Relaxed structures from a DFT study of an adlayer of atomic Ni on Al-terminated NiAl(100)

They can include metastable forms and reference structures, such as a clean host or a free molecule. Learned potentials proposed many of the starting structures, and made any amorphous part.

A slab (Al48Ni37), relaxed in rev-vdW-DF2 with the first 48 atoms held:
85
Lattice="10.3862 0 0 -3.9947 9.5872 0 0 0 25" pbc="T T F"
Al 1.997 0.4 6
Al 5.992 1.198 6
Al -0.399 1.997 6
Al 3.595 2.796 6
Al 7.59 3.595 6
Al 1.198 4.394 6
Al 5.193 5.193 6
Al -1.198 5.992 6
Al 2.796 6.791 6
Al 6.791 7.59 6
Al 0.399 8.389 6
Al 4.394 9.188 6
Ni 0 0 7.44
Ni 3.995 0.799 7.44
Ni 7.989 1.598 7.44
Ni 1.598 2.397 7.44
Ni 5.593 3.196 7.44
Ni -0.799 3.995 7.44
Ni 3.196 4.794 7.44
Ni 7.19 5.593 7.44
Ni 0.799 6.392 7.44
Ni 4.794 7.19 7.44
Ni -1.598 7.989 7.44
Ni 2.397 8.788 7.44
Al 1.997 0.4 8.881
Al 5.992 1.198 8.881
Al -0.399 1.997 8.881
Al 3.595 2.796 8.881
Al 7.59 3.595 8.881
Al 1.198 4.394 8.881
Al 5.193 5.193 8.881
Al -1.198 5.992 8.881
Al 2.796 6.791 8.881
Al 6.791 7.59 8.881
Al 0.399 8.389 8.881
Al 4.394 9.188 8.881
Ni 0 0 10.321
Ni 3.995 0.799 10.321
Ni 7.989 1.598 10.321
Ni 1.598 2.397 10.321
Ni 5.593 3.196 10.321
Ni -0.799 3.995 10.321
Ni 3.196 4.794 10.321
Ni 7.19 5.593 10.321
Ni 0.799 6.392 10.321
Ni 4.794 7.19 10.321
Ni -1.598 7.989 10.321
Ni 2.397 8.788 10.321
Al 1.981 0.404 11.772
Al 6.009 1.194 11.773
Al -0.415 1.993 11.785
Al 3.585 2.81 11.772
Al 7.589 3.582 11.77
Al 1.196 4.41 11.785
Al 5.181 5.187 11.77
Al -1.187 5.998 11.769
Al 2.798 6.775 11.785
Al 6.792 7.603 11.769
Al 0.41 8.375 11.772
Al 4.41 9.192 11.785
Ni 3.995 0.799 13.099
Ni 1.594 2.399 13.234
Ni 5.579 3.176 13.217
Ni -0.829 4.015 13.242
Ni 7.19 5.593 13.211
Ni 4.824 7.17 13.242
Ni -1.584 8.009 13.217
Ni 2.401 8.786 13.234
Ni 0.044 0.018 13.314
Ni 7.945 1.58 13.314
Ni 3.196 4.746 13.314
Ni 0.799 6.439 13.314
Al -0.41 2.025 14.616
Al 7.563 3.607 14.615
Al 1.169 4.393 14.616
Al 5.214 5.173 14.615
Al -1.219 6.012 14.615
Al 2.826 6.792 14.616
Al 6.818 7.578 14.615
Al 4.404 9.16 14.616
Al 2.028 0.407 14.712
Al 5.961 1.191 14.712
Al 3.6 2.765 14.712
Al 0.395 8.42 14.712
Ni 3.994 0.798 15.952

A slab (Al48Ni40), relaxed in rev-vdW-DF2 with the first 48 atoms held:
88
Lattice="10.3862 0 0 -3.9947 9.5872 0 0 0 25" pbc="T T F"
Al 1.997 0.4 6
Al 5.992 1.198 6
Al -0.399 1.997 6
Al 3.595 2.796 6
Al 7.59 3.595 6
Al 1.198 4.394 6
Al 5.193 5.193 6
Al -1.198 5.992 6
Al 2.796 6.791 6
Al 6.791 7.59 6
Al 0.399 8.389 6
Al 4.394 9.188 6
Ni 0 0 7.44
Ni 3.995 0.799 7.44
Ni 7.989 1.598 7.44
Ni 1.598 2.397 7.44
Ni 5.593 3.196 7.44
Ni -0.799 3.995 7.44
Ni 3.196 4.794 7.44
Ni 7.19 5.593 7.44
Ni 0.799 6.392 7.44
Ni 4.794 7.19 7.44
Ni -1.598 7.989 7.44
Ni 2.397 8.788 7.44
Al 1.997 0.4 8.881
Al 5.992 1.198 8.881
Al -0.399 1.997 8.881
Al 3.595 2.796 8.881
Al 7.59 3.595 8.881
Al 1.198 4.394 8.881
Al 5.193 5.193 8.881
Al -1.198 5.992 8.881
Al 2.796 6.791 8.881
Al 6.791 7.59 8.881
Al 0.399 8.389 8.881
Al 4.394 9.188 8.881
Ni 0 0 10.321
Ni 3.995 0.799 10.321
Ni 7.989 1.598 10.321
Ni 1.598 2.397 10.321
Ni 5.593 3.196 10.321
Ni -0.799 3.995 10.321
Ni 3.196 4.794 10.321
Ni 7.19 5.593 10.321
Ni 0.799 6.392 10.321
Ni 4.794 7.19 10.321
Ni -1.598 7.989 10.321
Ni 2.397 8.788 10.321
Al 1.997 0.4 11.73
Al 6.016 1.185 11.779
Al -0.45 2.031 11.8
Al 3.591 2.79 11.757
Al 7.585 3.598 11.779
Al 1.177 4.411 11.779
Al 5.193 5.193 11.751
Al -1.177 5.976 11.779
Al 2.801 6.788 11.779
Al 6.795 7.596 11.757
Al 0.45 8.355 11.8
Al 4.371 9.202 11.779
Ni 10.349 0.021 13.109
Ni 4.031 0.778 13.11
Ni 1.564 2.422 13.11
Ni -1.564 7.964 13.109
Ni 5.552 3.176 13.195
Ni 3.193 4.748 13.195
Ni 7.193 5.638 13.195
Ni 4.834 7.21 13.195
Ni 7.923 1.609 13.322
Ni -0.834 4.051 13.322
Ni 0.834 6.335 13.322
Ni 2.463 8.777 13.322
Al 1.997 0.399 14.447
Al 7.511 3.648 14.611
Al 5.193 5.193 14.569
Al 2.875 6.739 14.611
Al 5.91 1.195 14.745
Al 3.618 2.83 14.73
Al 1.227 4.317 14.745
Al -1.227 6.069 14.745
Al 6.768 7.556 14.73
Al 4.476 9.191 14.745
Al -0.469 2.044 14.763
Al 0.469 8.342 14.763
Ni 0.177 0.04 15.861
Ni 3.818 0.759 15.861
Ni 1.629 2.218 15.861
Ni -1.629 8.168 15.861

A slab (Al48Ni40), relaxed in rev-vdW-DF2 with the first 48 atoms held:
88
Lattice="10.3862 0 0 -3.9947 9.5872 0 0 0 25" pbc="T T F"
Al 1.997 0.4 6
Al 5.992 1.198 6
Al -0.399 1.997 6
Al 3.595 2.796 6
Al 7.59 3.595 6
Al 1.198 4.394 6
Al 5.193 5.193 6
Al -1.198 5.992 6
Al 2.796 6.791 6
Al 6.791 7.59 6
Al 0.399 8.389 6
Al 4.394 9.188 6
Ni 0 0 7.44
Ni 3.995 0.799 7.44
Ni 7.989 1.598 7.44
Ni 1.598 2.397 7.44
Ni 5.593 3.196 7.44
Ni -0.799 3.995 7.44
Ni 3.196 4.794 7.44
Ni 7.19 5.593 7.44
Ni 0.799 6.392 7.44
Ni 4.794 7.19 7.44
Ni -1.598 7.989 7.44
Ni 2.397 8.788 7.44
Al 1.997 0.4 8.881
Al 5.992 1.198 8.881
Al -0.399 1.997 8.881
Al 3.595 2.796 8.881
Al 7.59 3.595 8.881
Al 1.198 4.394 8.881
Al 5.193 5.193 8.881
Al -1.198 5.992 8.881
Al 2.796 6.791 8.881
Al 6.791 7.59 8.881
Al 0.399 8.389 8.881
Al 4.394 9.188 8.881
Ni 0 0 10.321
Ni 3.995 0.799 10.321
Ni 7.989 1.598 10.321
Ni 1.598 2.397 10.321
Ni 5.593 3.196 10.321
Ni -0.799 3.995 10.321
Ni 3.196 4.794 10.321
Ni 7.19 5.593 10.321
Ni 0.799 6.392 10.321
Ni 4.794 7.19 10.321
Ni -1.598 7.989 10.321
Ni 2.397 8.788 10.321
Al 1.988 0.409 11.761
Al 5.966 1.159 11.798
Al -0.403 2.034 11.776
Al 3.599 2.759 11.776
Al 7.616 3.634 11.798
Al 1.208 4.383 11.761
Al 5.228 5.203 11.776
Al -1.196 5.995 11.76
Al 2.809 6.786 11.761
Al 6.777 7.595 11.761
Al 0.397 8.385 11.76
Al 4.359 9.177 11.776
Ni 10.346 0.027 13.111
Ni 7.971 1.61 13.129
Ni 5.611 3.183 13.129
Ni 3.236 4.766 13.111
Ni 1.598 2.396 13.22
Ni 0.836 6.365 13.169
Ni 4.793 7.191 13.22
Ni -1.636 8.013 13.169
Ni 3.921 0.729 13.284
Ni -0.726 4.064 13.283
Ni 7.227 5.687 13.283
Ni 2.361 8.693 13.285
Al -1.153 6.06 14.618
Al 0.354 8.32 14.617
Al 1.911 0.38 14.708
Al 5.951 1.137 14.699
Al -0.397 2.086 14.682
Al 3.593 2.707 14.684
Al 7.631 3.657 14.697
Al 1.283 4.412 14.71
Al 5.274 5.229 14.682
Al 2.811 6.703 14.708
Al 6.775 7.676 14.71
Al 4.313 9.152 14.684
Ni 10.217 0.111 15.874
Ni 7.961 1.617 15.862
Ni 5.621 3.178 15.862
Ni 3.364 4.681 15.874

A slab (Al48Ni40), relaxed in rev-vdW-DF2 with the first 48 atoms held:
88
Lattice="10.3862 0 0 -3.9947 9.5872 0 0 0 25" pbc="T T F"
Al 1.997 0.4 6
Al 5.992 1.198 6
Al -0.399 1.997 6
Al 3.595 2.796 6
Al 7.59 3.595 6
Al 1.198 4.394 6
Al 5.193 5.193 6
Al -1.198 5.992 6
Al 2.796 6.791 6
Al 6.791 7.59 6
Al 0.399 8.389 6
Al 4.394 9.188 6
Ni 0 0 7.44
Ni 3.995 0.799 7.44
Ni 7.989 1.598 7.44
Ni 1.598 2.397 7.44
Ni 5.593 3.196 7.44
Ni -0.799 3.995 7.44
Ni 3.196 4.794 7.44
Ni 7.19 5.593 7.44
Ni 0.799 6.392 7.44
Ni 4.794 7.19 7.44
Ni -1.598 7.989 7.44
Ni 2.397 8.788 7.44
Al 1.997 0.4 8.881
Al 5.992 1.198 8.881
Al -0.399 1.997 8.881
Al 3.595 2.796 8.881
Al 7.59 3.595 8.881
Al 1.198 4.394 8.881
Al 5.193 5.193 8.881
Al -1.198 5.992 8.881
Al 2.796 6.791 8.881
Al 6.791 7.59 8.881
Al 0.399 8.389 8.881
Al 4.394 9.188 8.881
Ni 0 0 10.321
Ni 3.995 0.799 10.321
Ni 7.989 1.598 10.321
Ni 1.598 2.397 10.321
Ni 5.593 3.196 10.321
Ni -0.799 3.995 10.321
Ni 3.196 4.794 10.321
Ni 7.19 5.593 10.321
Ni 0.799 6.392 10.321
Ni 4.794 7.19 10.321
Ni -1.598 7.989 10.321
Ni 2.397 8.788 10.321
Al 1.985 0.407 11.767
Al 6.005 1.19 11.767
Al -0.399 1.998 11.773
Al 3.583 2.804 11.767
Al 7.603 3.587 11.768
Al 1.198 4.394 11.773
Al 5.181 5.201 11.767
Al -1.186 5.984 11.768
Al 2.796 6.79 11.772
Al 6.779 7.598 11.767
Al 0.412 8.381 11.768
Al 4.394 9.188 11.772
Ni 3.995 0.799 13.12
Ni 5.593 3.195 13.12
Ni 7.19 5.593 13.119
Ni -1.598 7.99 13.12
Ni 7.974 1.608 13.25
Ni 1.616 2.386 13.249
Ni 3.213 4.782 13.25
Ni 4.81 7.178 13.247
Ni 2.38 8.799 13.249
Ni -3.978 9.577 13.249
Ni -0.816 4.007 13.251
Ni 0.782 6.402 13.251
Al -0.399 1.998 14.593
Al 1.199 4.394 14.593
Al 2.797 6.791 14.593
Al 4.394 9.186 14.593
Al 2 0.398 14.702
Al 5.99 1.2 14.702
Al 3.598 2.794 14.702
Al 7.587 3.597 14.702
Al 5.196 5.191 14.702
Al -1.202 5.994 14.701
Al 6.793 7.589 14.702
Al 0.397 8.39 14.702
Ni 3.996 0.798 15.936
Ni 5.593 3.195 15.937
Ni 7.19 5.593 15.936
Ni -1.598 7.989 15.936

A slab (Al48Ni40), relaxed in rev-vdW-DF2 with the first 48 atoms held:
88
Lattice="10.3862 0 0 -3.9947 9.5872 0 0 0 25" pbc="T T F"
Al 1.997 0.4 6
Al 5.992 1.198 6
Al -0.399 1.997 6
Al 3.595 2.796 6
Al 7.59 3.595 6
Al 1.198 4.394 6
Al 5.193 5.193 6
Al -1.198 5.992 6
Al 2.796 6.791 6
Al 6.791 7.59 6
Al 0.399 8.389 6
Al 4.394 9.188 6
Ni 0 0 7.44
Ni 3.995 0.799 7.44
Ni 7.989 1.598 7.44
Ni 1.598 2.397 7.44
Ni 5.593 3.196 7.44
Ni -0.799 3.995 7.44
Ni 3.196 4.794 7.44
Ni 7.19 5.593 7.44
Ni 0.799 6.392 7.44
Ni 4.794 7.19 7.44
Ni -1.598 7.989 7.44
Ni 2.397 8.788 7.44
Al 1.997 0.4 8.881
Al 5.992 1.198 8.881
Al -0.399 1.997 8.881
Al 3.595 2.796 8.881
Al 7.59 3.595 8.881
Al 1.198 4.394 8.881
Al 5.193 5.193 8.881
Al -1.198 5.992 8.881
Al 2.796 6.791 8.881
Al 6.791 7.59 8.881
Al 0.399 8.389 8.881
Al 4.394 9.188 8.881
Ni 0 0 10.321
Ni 3.995 0.799 10.321
Ni 7.989 1.598 10.321
Ni 1.598 2.397 10.321
Ni 5.593 3.196 10.321
Ni -0.799 3.995 10.321
Ni 3.196 4.794 10.321
Ni 7.19 5.593 10.321
Ni 0.799 6.392 10.321
Ni 4.794 7.19 10.321
Ni -1.598 7.989 10.321
Ni 2.397 8.788 10.321
Al 5.979 1.217 11.744
Al 7.565 3.587 11.749
Al 1.999 0.384 11.769
Al -0.387 1.963 11.772
Al 3.555 2.83 11.77
Al 1.218 4.401 11.801
Al 5.151 5.203 11.792
Al -1.185 6 11.778
Al 2.804 6.779 11.79
Al 6.818 7.591 11.786
Al 0.405 8.39 11.764
Al 4.43 9.177 11.763
Ni 7.984 1.579 13.106
Ni -0.821 3.953 13.117
Ni 7.188 5.567 13.12
Ni 2.421 8.833 13.103
Ni 4.007 0.821 13.181
Ni 1.555 2.374 13.225
Ni 5.516 3.205 13.18
Ni 0.811 6.408 13.21
Ni 4.811 7.216 13.223
Ni -1.513 7.986 13.277
Ni -3.951 9.529 13.297
Ni 3.146 4.886 13.439
Al 2.056 0.395 14.614
Al 3.546 2.801 14.601
Al 7.48 3.535 14.603
Al 5.937 1.265 14.661
Al -0.385 1.953 14.725
Al 1.095 4.375 14.727
Al 5.212 5.223 14.718
Al -1.128 5.997 14.695
Al 2.771 6.899 14.738
Al 6.85 7.524 14.698
Al 0.476 8.426 14.694
Al 4.455 9.192 14.688
Ni 7.954 1.594 15.899
Ni -1.007 3.927 15.872
Ni 7.284 5.5 15.872
Ni 2.485 8.963 15.896

A slab (Al48Ni42), relaxed in rev-vdW-DF2 with the first 48 atoms held:
90
Lattice="10.3862 0 0 -3.9947 9.5872 0 0 0 25" pbc="T T F"
Al 1.997 0.4 6
Al 5.992 1.198 6
Al -0.399 1.997 6
Al 3.595 2.796 6
Al 7.59 3.595 6
Al 1.198 4.394 6
Al 5.193 5.193 6
Al -1.198 5.992 6
Al 2.796 6.791 6
Al 6.791 7.59 6
Al 0.399 8.389 6
Al 4.394 9.188 6
Ni 0 0 7.44
Ni 3.995 0.799 7.44
Ni 7.989 1.598 7.44
Ni 1.598 2.397 7.44
Ni 5.593 3.196 7.44
Ni -0.799 3.995 7.44
Ni 3.196 4.794 7.44
Ni 7.19 5.593 7.44
Ni 0.799 6.392 7.44
Ni 4.794 7.19 7.44
Ni -1.598 7.989 7.44
Ni 2.397 8.788 7.44
Al 1.997 0.4 8.881
Al 5.992 1.198 8.881
Al -0.399 1.997 8.881
Al 3.595 2.796 8.881
Al 7.59 3.595 8.881
Al 1.198 4.394 8.881
Al 5.193 5.193 8.881
Al -1.198 5.992 8.881
Al 2.796 6.791 8.881
Al 6.791 7.59 8.881
Al 0.399 8.389 8.881
Al 4.394 9.188 8.881
Ni 0 0 10.321
Ni 3.995 0.799 10.321
Ni 7.989 1.598 10.321
Ni 1.598 2.397 10.321
Ni 5.593 3.196 10.321
Ni -0.799 3.995 10.321
Ni 3.196 4.794 10.321
Ni 7.19 5.593 10.321
Ni 0.799 6.392 10.321
Ni 4.794 7.19 10.321
Ni -1.598 7.989 10.321
Ni 2.397 8.788 10.321
Al 5.999 1.208 11.723
Al 7.584 3.585 11.724
Al 1.987 0.388 11.788
Al -0.351 1.956 11.781
Al 3.547 2.837 11.78
Al 1.209 4.405 11.788
Al 5.136 5.222 11.78
Al -1.196 5.996 11.764
Al 2.789 6.777 11.788
Al 6.797 7.604 11.788
Al 0.397 8.385 11.764
Al 4.451 9.159 11.781
Ni 4 0.833 13.098
Ni 8.051 1.557 13.084
Ni 5.533 3.235 13.083
Ni -0.803 3.959 13.098
Ni 7.16 5.575 13.098
Ni 2.428 8.805 13.098
Ni 0.768 6.412 13.229
Ni -1.565 7.968 13.228
Ni 1.598 2.397 13.262
Ni 4.793 7.19 13.261
Ni 3.095 4.86 13.393
Ni -3.895 9.521 13.394
Al 6.025 1.246 14.486
Al 7.558 3.547 14.486
Al 2.125 0.397 14.73
Al 3.576 2.847 14.748
Al 1.069 4.398 14.731
Al 5.138 5.192 14.748
Al -1.202 5.987 14.697
Al 2.744 6.909 14.731
Al 6.842 7.473 14.73
Al 0.403 8.394 14.697
Al -0.381 1.947 14.752
Al 4.448 9.189 14.751
Ni 4.196 0.869 15.875
Ni 7.9 1.658 15.887
Ni 5.681 3.136 15.885
Ni -1.001 3.925 15.878
Ni 7.202 5.38 15.875
Ni 2.384 9.002 15.877

A slab (Al48Ni42), relaxed in rev-vdW-DF2 with the first 48 atoms held:
90
Lattice="10.3862 0 0 -3.9947 9.5872 0 0 0 25" pbc="T T F"
Al 1.997 0.4 6
Al 5.992 1.198 6
Al -0.399 1.997 6
Al 3.595 2.796 6
Al 7.59 3.595 6
Al 1.198 4.394 6
Al 5.193 5.193 6
Al -1.198 5.992 6
Al 2.796 6.791 6
Al 6.791 7.59 6
Al 0.399 8.389 6
Al 4.394 9.188 6
Ni 0 0 7.44
Ni 3.995 0.799 7.44
Ni 7.989 1.598 7.44
Ni 1.598 2.397 7.44
Ni 5.593 3.196 7.44
Ni -0.799 3.995 7.44
Ni 3.196 4.794 7.44
Ni 7.19 5.593 7.44
Ni 0.799 6.392 7.44
Ni 4.794 7.19 7.44
Ni -1.598 7.989 7.44
Ni 2.397 8.788 7.44
Al 1.997 0.4 8.881
Al 5.992 1.198 8.881
Al -0.399 1.997 8.881
Al 3.595 2.796 8.881
Al 7.59 3.595 8.881
Al 1.198 4.394 8.881
Al 5.193 5.193 8.881
Al -1.198 5.992 8.881
Al 2.796 6.791 8.881
Al 6.791 7.59 8.881
Al 0.399 8.389 8.881
Al 4.394 9.188 8.881
Ni 0 0 10.321
Ni 3.995 0.799 10.321
Ni 7.989 1.598 10.321
Ni 1.598 2.397 10.321
Ni 5.593 3.196 10.321
Ni -0.799 3.995 10.321
Ni 3.196 4.794 10.321
Ni 7.19 5.593 10.321
Ni 0.799 6.392 10.321
Ni 4.794 7.19 10.321
Ni -1.598 7.989 10.321
Ni 2.397 8.788 10.321
Al 2.007 0.414 11.768
Al 5.982 1.184 11.768
Al -0.39 2.012 11.768
Al 3.586 2.782 11.768
Al 7.599 3.61 11.768
Al 1.189 4.38 11.768
Al 5.203 5.207 11.768
Al -1.208 5.978 11.768
Al 2.806 6.805 11.768
Al 6.782 7.576 11.768
Al 0.409 8.403 11.768
Al 4.385 9.174 11.768
Ni 0 0 13.115
Ni 7.989 1.598 13.115
Ni 5.593 3.196 13.115
Ni 3.196 4.794 13.114
Ni 0.799 6.391 13.115
Ni -1.598 7.989 13.115
Ni 3.995 0.799 13.24
Ni 1.598 2.397 13.24
Ni -0.799 3.995 13.24
Ni 7.191 5.593 13.24
Ni 4.794 7.191 13.24
Ni 2.397 8.789 13.24
Al 2.003 0.408 14.689
Al 5.987 1.19 14.689
Al -0.394 2.006 14.689
Al 3.59 2.788 14.689
Al 7.595 3.604 14.689
Al 1.193 4.386 14.689
Al 5.199 5.202 14.689
Al -1.204 5.984 14.689
Al 2.802 6.799 14.689
Al 6.786 7.582 14.689
Al 0.405 8.397 14.689
Al 4.389 9.18 14.689
Ni 0 0 15.902
Ni 7.989 1.598 15.902
Ni 5.592 3.196 15.902
Ni 3.196 4.793 15.902
Ni 0.799 6.391 15.902
Ni -1.598 7.989 15.902

A slab (Al48Ni42), relaxed in rev-vdW-DF2 with the first 48 atoms held:
90
Lattice="10.3862 0 0 -3.9947 9.5872 0 0 0 25" pbc="T T F"
Al 1.997 0.4 6
Al 5.992 1.198 6
Al -0.399 1.997 6
Al 3.595 2.796 6
Al 7.59 3.595 6
Al 1.198 4.394 6
Al 5.193 5.193 6
Al -1.198 5.992 6
Al 2.796 6.791 6
Al 6.791 7.59 6
Al 0.399 8.389 6
Al 4.394 9.188 6
Ni 0 0 7.44
Ni 3.995 0.799 7.44
Ni 7.989 1.598 7.44
Ni 1.598 2.397 7.44
Ni 5.593 3.196 7.44
Ni -0.799 3.995 7.44
Ni 3.196 4.794 7.44
Ni 7.19 5.593 7.44
Ni 0.799 6.392 7.44
Ni 4.794 7.19 7.44
Ni -1.598 7.989 7.44
Ni 2.397 8.788 7.44
Al 1.997 0.4 8.881
Al 5.992 1.198 8.881
Al -0.399 1.997 8.881
Al 3.595 2.796 8.881
Al 7.59 3.595 8.881
Al 1.198 4.394 8.881
Al 5.193 5.193 8.881
Al -1.198 5.992 8.881
Al 2.796 6.791 8.881
Al 6.791 7.59 8.881
Al 0.399 8.389 8.881
Al 4.394 9.188 8.881
Ni 0 0 10.321
Ni 3.995 0.799 10.321
Ni 7.989 1.598 10.321
Ni 1.598 2.397 10.321
Ni 5.593 3.196 10.321
Ni -0.799 3.995 10.321
Ni 3.196 4.794 10.321
Ni 7.19 5.593 10.321
Ni 0.799 6.392 10.321
Ni 4.794 7.19 10.321
Ni -1.598 7.989 10.321
Ni 2.397 8.788 10.321
Al 7.585 3.612 11.739
Al 2.007 0.385 11.759
Al 5.976 1.193 11.773
Al -0.379 1.975 11.773
Al 3.581 2.765 11.782
Al 1.217 4.363 11.766
Al 5.177 5.236 11.784
Al -1.194 5.988 11.752
Al 2.806 6.807 11.786
Al 6.77 7.617 11.767
Al 0.41 8.384 11.769
Al 4.392 9.198 11.764
Ni 7.994 1.615 13.106
Ni 5.561 3.216 13.117
Ni -0.771 3.981 13.122
Ni 7.189 5.657 13.125
Ni 0.799 6.348 13.137
Ni 1.607 2.317 13.241
Ni 3.188 4.784 13.156
Ni -1.592 7.962 13.159
Ni 2.393 8.816 13.224
Ni 4.022 0.735 13.283
Ni 4.773 7.312 13.284
Ni 6.387 9.574 13.27
Al 7.575 3.639 14.506
Al 2.02 0.322 14.61
Al 5.969 1.202 14.737
Al -0.377 1.97 14.745
Al 3.614 2.751 14.719
Al 1.192 4.249 14.701
Al 5.172 5.301 14.686
Al -1.204 6.064 14.713
Al 2.802 6.84 14.706
Al 6.812 7.576 14.735
Al 0.417 8.303 14.7
Al 4.356 9.309 14.732
Ni 7.935 1.825 15.885
Ni 5.64 3.311 15.87
Ni -0.913 4.022 15.883
Ni 3.194 4.784 15.885
Ni 7.211 5.481 15.893
Ni 0.865 6.211 15.874

A slab (Al48Ni42), relaxed in rev-vdW-DF2 with the first 48 atoms held:
90
Lattice="10.3862 0 0 -3.9947 9.5872 0 0 0 25" pbc="T T F"
Al 1.997 0.4 6
Al 5.992 1.198 6
Al -0.399 1.997 6
Al 3.595 2.796 6
Al 7.59 3.595 6
Al 1.198 4.394 6
Al 5.193 5.193 6
Al -1.198 5.992 6
Al 2.796 6.791 6
Al 6.791 7.59 6
Al 0.399 8.389 6
Al 4.394 9.188 6
Ni 0 0 7.44
Ni 3.995 0.799 7.44
Ni 7.989 1.598 7.44
Ni 1.598 2.397 7.44
Ni 5.593 3.196 7.44
Ni -0.799 3.995 7.44
Ni 3.196 4.794 7.44
Ni 7.19 5.593 7.44
Ni 0.799 6.392 7.44
Ni 4.794 7.19 7.44
Ni -1.598 7.989 7.44
Ni 2.397 8.788 7.44
Al 1.997 0.4 8.881
Al 5.992 1.198 8.881
Al -0.399 1.997 8.881
Al 3.595 2.796 8.881
Al 7.59 3.595 8.881
Al 1.198 4.394 8.881
Al 5.193 5.193 8.881
Al -1.198 5.992 8.881
Al 2.796 6.791 8.881
Al 6.791 7.59 8.881
Al 0.399 8.389 8.881
Al 4.394 9.188 8.881
Ni 0 0 10.321
Ni 3.995 0.799 10.321
Ni 7.989 1.598 10.321
Ni 1.598 2.397 10.321
Ni 5.593 3.196 10.321
Ni -0.799 3.995 10.321
Ni 3.196 4.794 10.321
Ni 7.19 5.593 10.321
Ni 0.799 6.392 10.321
Ni 4.794 7.19 10.321
Ni -1.598 7.989 10.321
Ni 2.397 8.788 10.321
Al 5.223 5.191 11.749
Al 6.78 7.579 11.746
Al 1.984 0.422 11.765
Al 5.972 1.171 11.778
Al -0.394 2.034 11.798
Al 3.593 2.789 11.768
Al 7.645 3.594 11.781
Al 1.205 4.397 11.778
Al -1.166 5.977 11.769
Al 2.779 6.8 11.762
Al 0.382 8.396 11.763
Al 4.349 9.177 11.772
Ni 7.975 1.573 13.142
Ni 5.63 3.188 13.11
Ni 3.245 4.808 13.117
Ni 4.77 7.176 13.123
Ni -1.634 7.995 13.102
Ni 6.343 9.579 13.112
Ni 3.945 0.808 13.233
Ni 1.61 2.422 13.232
Ni 7.26 5.58 13.165
Ni 0.814 6.408 13.21
Ni 2.293 8.744 13.275
Ni -0.682 4.061 13.369
Al 5.333 5.187 14.632
Al 6.764 7.537 14.616
Al 1.932 0.449 14.681
Al 5.941 1.167 14.687
Al -0.379 1.986 14.73
Al 3.616 2.793 14.698
Al 7.657 3.623 14.682
Al 1.328 4.426 14.738
Al -1.177 6.058 14.718
Al 2.762 6.789 14.723
Al 0.294 8.39 14.702
Al 4.296 9.15 14.691
Ni 7.952 1.606 15.882
Ni 5.664 3.175 15.889
Ni 3.432 4.832 15.88
Ni 4.798 7.146 15.901
Ni -1.751 8.069 15.89
Ni 6.295 9.478 15.883

A slab (Al48Ni44), relaxed in rev-vdW-DF2 with the first 48 atoms held:
92
Lattice="10.3862 0 0 -3.9947 9.5872 0 0 0 25" pbc="T T F"
Al 1.997 0.4 6
Al 5.992 1.198 6
Al -0.399 1.997 6
Al 3.595 2.796 6
Al 7.59 3.595 6
Al 1.198 4.394 6
Al 5.193 5.193 6
Al -1.198 5.992 6
Al 2.796 6.791 6
Al 6.791 7.59 6
Al 0.399 8.389 6
Al 4.394 9.188 6
Ni 0 0 7.44
Ni 3.995 0.799 7.44
Ni 7.989 1.598 7.44
Ni 1.598 2.397 7.44
Ni 5.593 3.196 7.44
Ni -0.799 3.995 7.44
Ni 3.196 4.794 7.44
Ni 7.19 5.593 7.44
Ni 0.799 6.392 7.44
Ni 4.794 7.19 7.44
Ni -1.598 7.989 7.44
Ni 2.397 8.788 7.44
Al 1.997 0.4 8.881
Al 5.992 1.198 8.881
Al -0.399 1.997 8.881
Al 3.595 2.796 8.881
Al 7.59 3.595 8.881
Al 1.198 4.394 8.881
Al 5.193 5.193 8.881
Al -1.198 5.992 8.881
Al 2.796 6.791 8.881
Al 6.791 7.59 8.881
Al 0.399 8.389 8.881
Al 4.394 9.188 8.881
Ni 0 0 10.321
Ni 3.995 0.799 10.321
Ni 7.989 1.598 10.321
Ni 1.598 2.397 10.321
Ni 5.593 3.196 10.321
Ni -0.799 3.995 10.321
Ni 3.196 4.794 10.321
Ni 7.19 5.593 10.321
Ni 0.799 6.392 10.321
Ni 4.794 7.19 10.321
Ni -1.598 7.989 10.321
Ni 2.397 8.788 10.321
Al 5.992 1.198 11.741
Al 7.59 3.595 11.741
Al -1.198 5.992 11.741
Al 0.4 8.389 11.741
Al 1.97 0.417 11.776
Al -0.373 1.979 11.777
Al 3.568 2.814 11.776
Al 1.225 4.376 11.777
Al 5.166 5.211 11.776
Al 2.823 6.772 11.777
Al 6.763 7.608 11.776
Al 4.421 9.169 11.777
Ni 3.973 0.814 13.108
Ni 8.012 1.583 13.11
Ni 5.571 3.21 13.108
Ni -0.776 3.979 13.11
Ni 7.169 5.607 13.108
Ni 0.822 6.376 13.11
Ni -1.619 8.004 13.108
Ni 2.42 8.773 13.11
Ni 1.597 2.396 13.302
Ni 3.195 4.792 13.302
Ni 4.793 7.189 13.302
Ni 6.39 9.586 13.302
Al 5.991 1.197 14.564
Al 7.59 3.595 14.563
Al -1.199 5.991 14.563
Al 0.399 8.387 14.563
Al 2.017 0.385 14.745
Al -0.421 2.011 14.747
Al 3.616 2.781 14.746
Al 1.177 4.407 14.747
Al 5.213 5.179 14.745
Al 2.774 6.804 14.748
Al 6.811 7.575 14.745
Al 4.372 9.201 14.747
Ni 4.088 0.734 15.914
Ni 7.895 1.661 15.914
Ni 5.687 3.133 15.913
Ni -0.893 4.058 15.915
Ni 7.284 5.53 15.915
Ni 0.703 6.453 15.914
Ni -1.504 7.926 15.914
Ni 2.302 8.851 15.915
